DFT results

When monoclinic potassium gold copper telluride K$_{2}$AuCuTe$_{2}$ (C2/m) is calculated with r2SCAN, the heat of formation is -0.7 eV/atom.

We ran MACE-MPA-0 (machine-learned potential) on trigonal Pt-Ni-Cu-Al compound PtNiCuAl$_{3}$ (P3m1) (+1.2% axial strain in the [1-100] direction) and found that its E(ε) − E(0) is 0.305 meV/atom and its σ (uniaxial, tension positive) is 0.593 GPa.